Simulation summary

fluorinated anatase TiO2(101), with 10.3 F per nm², ligand transfer F* + TiCl4 → Cl* + TiFCl3, which hands Cl to a top Ti atom (originally bonded to 4 O and 2 F), 1.16 nm² cell
functional: transition-state theory on RPBE//r2SCAN+rVV10
remark: r2SCAN+rVV10 missed its lab check on barriers; a lower path may exist
common logarithm of the reaction frequency per free site in s⁻¹ at 150 °C, gas supplied at 1 Torr: -17.7
common logarithm of the reaction frequency per free site in s⁻¹ at 250 °C, gas supplied at 1 Torr: -14.2
common logarithm of the reaction frequency per free site in s⁻¹ at 350 °C, gas supplied at 1 Torr: -11.7

(111)-oriented Si with 100% of its top-layer atoms carrying one CH3 apiece, etch step (*Si)3Si(CH3) + HCl(g) → (*Si)2SiCl(CH3) + *SiH (HCl breaking the Si-Si back bond), periodic slab with a lateral area of 1.15 nm²
functional: transition-state theory on HSE06-D3(BJ)//r2SCAN+rVV10 with a ωB97M-V cluster correction
remark: r2SCAN+rVV10 missed its lab check on barriers
decadic logarithm of the barrier-crossing frequency per vacant site in s⁻¹ from the gas at 1 Torr and 25 °C: -33.8
decadic logarithm of the barrier-crossing frequency per vacant site in s⁻¹ from the gas at 1 Torr and 250 °C: -18.3
decadic logarithm of the barrier-crossing frequency per vacant site in s⁻¹ from the gas at 1 Torr and 600 °C: -9.9
common logarithm of the rate coefficient in s⁻¹ for crossing the barrier from the adsorbed state at 25 °C: -26.7

amorphous Ta2O5 with 4.7 OH/nm², reaction O-Hf(C5H5)(NMe2)2* + H2O → O-Hf(C5H5)(NMe2)(OH)* + HNMe2 (co-reactant's ligand exchange; following O-H* + HfCp(NMe2)3 → O-Hf(C5H5)(NMe2)2* + HNMe2; the grafted Hf is bonded to one O of the surface), 1.27 nm² slab cell
functional: transition-state theory on r2SCAN+rVV10
remark: this method missed its lab check on barriers; a higher saddle may lie on the way; a lower path may exist; one patch of a glass that a learned potential made; the barrier may be largely the molecule's release from another site; the products lie above the transition state
log10 of the number of barrier crossings per second per free site from the gas at 1 Torr, 100 °C: 5.0
log10 of the number of barrier crossings per second per free site from the gas at 1 Torr, 200 °C: 4.3
log10 of the number of barrier crossings per second per free site from the gas at 1 Torr, 300 °C: 3.8
log10 of the number of barrier crossings per second per free site from the gas at 1 Torr, 400 °C: 3.4
log10 of the rate coefficient in s⁻¹ for crossing the barrier out of the adsorbed state at 100 °C: 5.9
log10 of the rate coefficient in s⁻¹ for crossing the barrier out of the adsorbed state at 200 °C: 7.2

bare Ge(001)-2×1 surface, reaction Si2H6(g) → Si2H5* + H* (dissociative adsorption) at the two atoms of one dimer (bare Ge and bare Ge), 2.56 nm² slab cell
functional: transition-state theory on RPBE//r2SCAN+rVV10
remark: r2SCAN+rVV10 missed its lab check on barriers
log10 of the number of barrier crossings per second per free site from the gas at 1 Torr, 300 °C: -5.1
log10 of the number of barrier crossings per second per free site from the gas at 1 Torr, 400 °C: -4.1
log10 of the number of barrier crossings per second per free site from the gas at 1 Torr, 500 °C: -3.3

clean GaN(000-1)-2×2 with Ga adatoms, reaction C3H8(g) → CH(CH3)2* + H* (dissociative adsorption; CH(CH3)2 goes to the Ga adatom and H to the N rest atom) at an adatom and the nearest rest atom (bare Ga and bare N), 1.05 nm² cell
functional: transition-state theory on r2SCAN+rVV10
remark: this method missed its lab check on barriers
log10 of the number of barrier crossings per second per free site from the gas at 1 Torr, 700 °C: -1.3
log10 of the number of barrier crossings per second per free site from the gas at 1 Torr, 900 °C: -0.7
log10 of the number of barrier crossings per second per free site from the gas at 1 Torr, 1100 °C: -0.2
log10 of the rate coefficient in s⁻¹ for crossing the barrier out of the adsorbed state at 700 °C: 7.1
log10 of the rate coefficient in s⁻¹ for crossing the barrier out of the adsorbed state at 900 °C: 8.0
log10 of the rate coefficient in s⁻¹ for crossing the barrier out of the adsorbed state at 1100 °C: 8.7

clean amorphous HfO2 surface, etch step *Hf + *OH + HF(g) → *Hf-F + H2O(g) (HF turning OH into H2O; once the site has reacted with 1 HF), lateral cell area of 1.19 nm²
functional: transition-state theory on RPBE//r2SCAN+rVV10
remark: not checked against measurements; one patch of a glass that a learned potential made; the products lie above the transition state
common logarithm of the reaction frequency per free site in s⁻¹ at 250 °C, gas supplied at 1 Torr: 2.4
common logarithm of the reaction frequency per free site in s⁻¹ at 600 °C, gas supplied at 1 Torr: 2.5
log10 of the unimolecular rate constant in s⁻¹ at 25 °C, adsorbed state to transition state: 10.4

otherwise H-covered Si(110), reaction Si2H6(g) → Si2H5* + H* (dissociative adsorption; Si2H5 goes to the Ge atom and H to the Si atom) at two bonded surface atoms (bare Si and bare Ge), 1.25 nm² cell
functional: transition-state theory on r2SCAN+rVV10
remark: this method missed its lab check on barriers
log10 of the number of barrier crossings per second per free site from the gas at 1 Torr, 400 °C: 1.8
log10 of the number of barrier crossings per second per free site from the gas at 1 Torr, 600 °C: 1.8
log10 of the number of barrier crossings per second per free site from the gas at 1 Torr, 800 °C: 1.9
log10 of the number of barrier crossings per second per free site from the gas at 1 Torr, 1000 °C: 1.9
log10 of the rate coefficient in s⁻¹ for crossing the barrier out of the adsorbed state at 400 °C: 9.6
log10 of the rate coefficient in s⁻¹ for crossing the barrier out of the adsorbed state at 600 °C: 10.2

(0001) surface of GaN with hydrogen coverage outside the reaction site and a single scandium atom in the nearest like top-layer position not bonded to that site, reaction NH3(g) + CH3* → NH2* + CH4(g) (exchange with a surface group; the molecule's H atom bonds to the surface group's C atom, and the rest of the molecule stays on the surface) at a surface Ga atom, θ_H = 0.75 ML, neighbouring Ga site occupied by H, cell area 1.05 nm²
functional: transition-state theory on r2SCAN+rVV10
remark: not checked against measurements; the barrier may be largely the molecule's release from another site; the surface rearranged as it relaxed
log10 of the number of barrier crossings per second per free site from the gas at 1 Torr, 700 °C: -1.1
log10 of the number of barrier crossings per second per free site from the gas at 1 Torr, 900 °C: -0.5
log10 of the number of barrier crossings per second per free site from the gas at 1 Torr, 1100 °C: -0.1
log10 of the rate coefficient in s⁻¹ for crossing the barrier out of the adsorbed state at 700 °C: 5.4
log10 of the rate coefficient in s⁻¹ for crossing the barrier out of the adsorbed state at 900 °C: 6.7
log10 of the rate coefficient in s⁻¹ for crossing the barrier out of the adsorbed state at 1100 °C: 7.7

HfF4(100) with a single HfF4 unit added, ligand transfer F* + SiCl2(CH3)2 → Cl* + SiFCl(CH3)2, which hands Cl to the added Hf atom (originally bonded to 6 F), lateral cell area of 1.52 nm²
functional: transition-state theory on rev-vdW-DF2//r2SCAN+rVV10
remark: r2SCAN+rVV10 missed its lab check on barriers
common logarithm of the reaction frequency per free site in s⁻¹ at 150 °C, gas supplied at 1 Torr: -2.4
common logarithm of the reaction frequency per free site in s⁻¹ at 250 °C, gas supplied at 1 Torr: -2.0
common logarithm of the reaction frequency per free site in s⁻¹ at 350 °C, gas supplied at 1 Torr: -1.7
log10 of the unimolecular rate constant in s⁻¹ at 150 °C, adsorbed state to transition state: 4.3
log10 of the unimolecular rate constant in s⁻¹ at 250 °C, adsorbed state to transition state: 5.8
log10 of the unimolecular rate constant in s⁻¹ at 350 °C, adsorbed state to transition state: 6.8

clean Si0.75Ge0.25(001)-2×1, strained to the lattice of Si (−1.0%), reaction SiH4(g) → SiH3* + H* (dissociative adsorption) at the two atoms of one dimer (bare Ge and bare Ge), 2.36 nm² cell
functional: transition-state theory on HSE06-D3(BJ)//r2SCAN+rVV10
remark: r2SCAN+rVV10 missed its lab check on barriers; one random arrangement of the alloy
log10 of the number of barrier crossings per second per free site from the gas at 1 Torr, 400 °C: 1.5
log10 of the number of barrier crossings per second per free site from the gas at 1 Torr, 600 °C: 2.0
log10 of the number of barrier crossings per second per free site from the gas at 1 Torr, 800 °C: 2.3
log10 of the number of barrier crossings per second per free site from the gas at 1 Torr, 1000 °C: 2.6
log10 of the rate coefficient in s⁻¹ for crossing the barrier out of the adsorbed state at 400 °C: 7.3
log10 of the rate coefficient in s⁻¹ for crossing the barrier out of the adsorbed state at 600 °C: 8.5

α-cristobalite SiO2(101) with 4.9 single silanols per nm², etch step (*NH)3SiF + H2O(g) → (*NH)2SiF(OH) + *NH2 (H2O breaking the Si-N back bond; NH in place of three of the site's O neighbours), 1.63 nm² cell
functional: transition-state theory on r2SCAN+rVV10
remark: this method missed its lab check on barriers
common logarithm of the reaction frequency per free site in s⁻¹ at 250 °C, gas supplied at 1 Torr: -5.8
common logarithm of the reaction frequency per free site in s⁻¹ at 600 °C, gas supplied at 1 Torr: -2.8
log10 of the unimolecular rate constant in s⁻¹ at 25 °C, adsorbed state to transition state: -11.7
log10 of the unimolecular rate constant in s⁻¹ at 250 °C, adsorbed state to transition state: -1.6
log10 of the unimolecular rate constant in s⁻¹ at 600 °C, adsorbed state to transition state: 3.8

bare monoclinic ZrO2(-111), etch step CF4(g) → CF3 (on 1 O) + F (on 1 Zr) (CF4 breaking its C-F bond), 1.33 nm² cell
functional: transition-state theory on ωB97M-V//r2SCAN+rVV10
remark: not checked against measurements
common logarithm of the reaction frequency per free site in s⁻¹ at 25 °C, gas supplied at 1 Torr: -30.9
common logarithm of the reaction frequency per free site in s⁻¹ at 250 °C, gas supplied at 1 Torr: -16.7
common logarithm of the reaction frequency per free site in s⁻¹ at 600 °C, gas supplied at 1 Torr: -8.9
log10 of the unimolecular rate constant in s⁻¹ at 25 °C, adsorbed state to transition state: -26.4
log10 of the unimolecular rate constant in s⁻¹ at 250 °C, adsorbed state to transition state: -9.9
log10 of the unimolecular rate constant in s⁻¹ at 600 °C, adsorbed state to transition state: -1.1

clean GaAs(001)-c(4×4)α, reaction PH3(g) → PH2* + H* (dissociative adsorption; PH2 goes to the Ga atom and H to the As atom) at the two atoms of one dimer (bare Ga and bare As), the dimer is the middle one of its block, 1.28 nm² cell
functional: transition-state theory on RPBE//r2SCAN+rVV10
remark: r2SCAN+rVV10 missed its lab check on barriers
log10 of the number of barrier crossings per second per free site from the gas at 1 Torr, 400 °C: -5.6
log10 of the number of barrier crossings per second per free site from the gas at 1 Torr, 550 °C: -4.0
log10 of the number of barrier crossings per second per free site from the gas at 1 Torr, 700 °C: -3.0
log10 of the rate coefficient in s⁻¹ for crossing the barrier out of the adsorbed state at 400 °C: 3.2

β-Si3N4(0001) (NH2: 6.0 nm⁻², NH: 6.0 nm⁻²), etch step (*N)2(*NH)Si(CF3) + HCl(g) → (*N)2(*NH)SiCl + CHF3(g) (HCl replacing CF3), periodic slab with a lateral area of 1.50 nm²
functional: transition-state theory on HSE06-D3(BJ)//r2SCAN+rVV10 with a ωB97M-V cluster correction
remark: r2SCAN+rVV10 missed its lab check on barriers
decadic logarithm of the barrier-crossing frequency per vacant site in s⁻¹ from the gas at 1 Torr and 25 °C: -34.3
decadic logarithm of the barrier-crossing frequency per vacant site in s⁻¹ from the gas at 1 Torr and 250 °C: -18.2
decadic logarithm of the barrier-crossing frequency per vacant site in s⁻¹ from the gas at 1 Torr and 600 °C: -9.5
common logarithm of the rate coefficient in s⁻¹ for crossing the barrier from the adsorbed state at 25 °C: -28.4
common logarithm of the rate coefficient in s⁻¹ for crossing the barrier from the adsorbed state at 250 °C: -11.1

H-passivated Si(001)-(2×1) with one C atom immediately below the reaction site, reaction SiH4(g) + H* → SiH3* + H2(g) (exchange with a surface group; the molecule's Si atom gives one of its own H atoms to the leaving group, and takes the surface's) at a surface Si atom, 2.36 nm² slab cell
functional: transition-state theory on rev-vdW-DF2//r2SCAN+rVV10
remark: not checked against measurements
log10 of the number of barrier crossings per second per free site from the gas at 1 Torr, 400 °C: -10.3
log10 of the number of barrier crossings per second per free site from the gas at 1 Torr, 600 °C: -6.7
log10 of the number of barrier crossings per second per free site from the gas at 1 Torr, 800 °C: -4.4
log10 of the number of barrier crossings per second per free site from the gas at 1 Torr, 1000 °C: -2.8

hydroxylated wurtzite ZnO(0001) surface with a bridging OH density of 5.6 nm⁻², reaction O-ZnEt* + H2O → O-Zn(OH)* + C2H6 (co-reactant's ligand exchange; following O-H* + ZnEt2 → O-ZnEt* + C2H6; the grafted Zn is bonded to one O and one OH of the surface), 1.08 nm² slab cell
functional: transition-state theory on ωB97M-V//r2SCAN+rVV10
remark: r2SCAN+rVV10 missed its lab check on barriers; the barrier may be largely the molecule's release from another site; the polar slab has an unscreened field
log10 of the number of barrier crossings per second per free site from the gas at 1 Torr, 200 °C: 0.1
log10 of the number of barrier crossings per second per free site from the gas at 1 Torr, 300 °C: 0.2
log10 of the number of barrier crossings per second per free site from the gas at 1 Torr, 400 °C: 0.2
log10 of the rate coefficient in s⁻¹ for crossing the barrier out of the adsorbed state at 100 °C: -2.2
log10 of the rate coefficient in s⁻¹ for crossing the barrier out of the adsorbed state at 200 °C: 0.9
log10 of the rate coefficient in s⁻¹ for crossing the barrier out of the adsorbed state at 300 °C: 2.9

hydroxylated MgO(111) at a bridging OH density of 13.1 nm⁻², reaction O-Mg(C5H5)* + H2O → O-Mg(OH)* + CpH (co-reactant's ligand exchange; following O-H* + MgCp2 → O-Mg(C5H5)* + CpH; the grafted Mg is bonded to one O and two OH of the surface), 0.91 nm² slab cell
functional: transition-state theory on rev-vdW-DF2//r2SCAN+rVV10
remark: r2SCAN+rVV10 missed its lab check on barriers; a lower path may exist; the products lie above the transition state
log10 of the number of barrier crossings per second per free site from the gas at 1 Torr, 100 °C: 0.3
log10 of the number of barrier crossings per second per free site from the gas at 1 Torr, 200 °C: 0.8
log10 of the number of barrier crossings per second per free site from the gas at 1 Torr, 300 °C: 1.1
log10 of the number of barrier crossings per second per free site from the gas at 1 Torr, 400 °C: 1.3
log10 of the rate coefficient in s⁻¹ for crossing the barrier out of the adsorbed state at 100 °C: 2.6
log10 of the rate coefficient in s⁻¹ for crossing the barrier out of the adsorbed state at 200 °C: 4.9

hydroxyl-covered α-Al2O3(0001) surface bearing 15.3 bridging OH groups nm⁻², reaction O-H* + InMe3 → O-InMe2* + CH4 (first ligand exchange), 1.37 nm² slab cell
functional: transition-state theory on RPBE//r2SCAN+rVV10
remark: r2SCAN+rVV10 missed its lab check on barriers
log10 of the number of barrier crossings per second per free site from the gas at 1 Torr, 100 °C: -17.4
log10 of the number of barrier crossings per second per free site from the gas at 1 Torr, 200 °C: -13.9
log10 of the number of barrier crossings per second per free site from the gas at 1 Torr, 300 °C: -11.6
log10 of the number of barrier crossings per second per free site from the gas at 1 Torr, 400 °C: -10.0

(0001)-oriented LaF3 surface, ligand transfer F* + Si(CH3)4 → CH3* + SiF(CH3)3, which hands CH3 to a top La atom (originally bonded to 9 F), lateral cell area of 1.33 nm²
functional: transition-state theory on ωB97M-V//r2SCAN+rVV10
remark: r2SCAN+rVV10 missed its lab check on barriers
common logarithm of the reaction frequency per free site in s⁻¹ at 150 °C, gas supplied at 1 Torr: -18.9
common logarithm of the reaction frequency per free site in s⁻¹ at 250 °C, gas supplied at 1 Torr: -15.1
common logarithm of the reaction frequency per free site in s⁻¹ at 350 °C, gas supplied at 1 Torr: -12.6
log10 of the unimolecular rate constant in s⁻¹ at 150 °C, adsorbed state to transition state: -13.2
log10 of the unimolecular rate constant in s⁻¹ at 250 °C, adsorbed state to transition state: -8.4
log10 of the unimolecular rate constant in s⁻¹ at 350 °C, adsorbed state to transition state: -5.1

amorphous AlOF, ligand transfer F* + SiCl4 → Cl* + SiFCl3, which hands Cl to a top Al atom (originally bonded to 4 F and 2 O), 1.39 nm² cell
functional: transition-state theory on ωB97M-V//r2SCAN+rVV10
remark: r2SCAN+rVV10 missed its lab check on barriers; a lower path may exist; one site of one small amorphous model; the starting site has a lower form
common logarithm of the reaction frequency per free site in s⁻¹ at 150 °C, gas supplied at 1 Torr: -7.8
common logarithm of the reaction frequency per free site in s⁻¹ at 250 °C, gas supplied at 1 Torr: -6.2
common logarithm of the reaction frequency per free site in s⁻¹ at 350 °C, gas supplied at 1 Torr: -5.0
log10 of the unimolecular rate constant in s⁻¹ at 150 °C, adsorbed state to transition state: -2.7
log10 of the unimolecular rate constant in s⁻¹ at 250 °C, adsorbed state to transition state: 0.0
log10 of the unimolecular rate constant in s⁻¹ at 350 °C, adsorbed state to transition state: 1.8

clean Ge0.875Sn0.125(001)-(2×1) surface of a layer commensurate with the germanium lattice (−1.9% in-plane strain), reaction SiH2Cl2(g) → SiHCl2* + H* (dissociative adsorption) at the two atoms of one dimer (bare Ge and bare Ge), 2.56 nm² slab cell
functional: transition-state theory on RPBE//r2SCAN+rVV10
remark: r2SCAN+rVV10 missed its lab check on barriers; one random arrangement of the alloy
log10 of the number of barrier crossings per second per free site from the gas at 1 Torr, 300 °C: -6.0
log10 of the number of barrier crossings per second per free site from the gas at 1 Torr, 400 °C: -4.9
log10 of the number of barrier crossings per second per free site from the gas at 1 Torr, 500 °C: -4.1

hydroxylated β-Ga2O3(010), with 5.8 terminal OH and 5.8 bridging OH per nm², reaction O-ZnEt* + H2O → O-Zn(OH)* + C2H6 (co-reactant's ligand exchange; following O-H* + ZnEt2 → O-ZnEt* + C2H6; the grafted Zn is bonded to one O and two OH of the surface), 1.37 nm² cell
functional: transition-state theory on RPBE//r2SCAN+rVV10
remark: r2SCAN+rVV10 missed its lab check on barriers; the barrier may be largely the molecule's release from another site
log10 of the number of barrier crossings per second per free site from the gas at 1 Torr, 100 °C: -5.5
log10 of the number of barrier crossings per second per free site from the gas at 1 Torr, 200 °C: -4.1
log10 of the number of barrier crossings per second per free site from the gas at 1 Torr, 300 °C: -3.1
log10 of the number of barrier crossings per second per free site from the gas at 1 Torr, 400 °C: -2.4

(010)-oriented YF3 surface, ligand transfer F* + SiHCl(CH3)2 → Cl* + SiHF(CH3)2, which hands Cl to a top Y atom (originally bonded to 8 F), lateral cell area of 1.66 nm²
functional: transition-state theory on RPBE//r2SCAN+rVV10
remark: r2SCAN+rVV10 missed its lab check on barriers; this method's largest rise lies between other states
common logarithm of the reaction frequency per free site in s⁻¹ at 150 °C, gas supplied at 1 Torr: -15.8
common logarithm of the reaction frequency per free site in s⁻¹ at 250 °C, gas supplied at 1 Torr: -12.7
common logarithm of the reaction frequency per free site in s⁻¹ at 350 °C, gas supplied at 1 Torr: -10.6

AlN(10-10) surface with every top-layer Al capped by one NH2 and every top-layer N capped by one H, reaction N-AlEt2* + H → N-AlEt* + C2H6 (ligand's removal by a hydrogen atom; following N-H* + AlEt3 → N-AlEt2* + C2H6; the grafted Al is bonded to one N and one NH2 of the surface), 0.93 nm² slab cell
functional: transition-state theory on rev-vdW-DF2//r2SCAN+rVV10
remark: not checked against measurements
log10 of the number of barrier crossings per second per free site from the gas at 1 Torr, 100 °C: 0.2
log10 of the number of barrier crossings per second per free site from the gas at 1 Torr, 200 °C: 1.3
log10 of the number of barrier crossings per second per free site from the gas at 1 Torr, 300 °C: 1.9
log10 of the number of barrier crossings per second per free site from the gas at 1 Torr, 400 °C: 2.4
log10 of the rate coefficient in s⁻¹ for crossing the barrier out of the adsorbed state at 100 °C: 5.0
log10 of the rate coefficient in s⁻¹ for crossing the barrier out of the adsorbed state at 200 °C: 6.6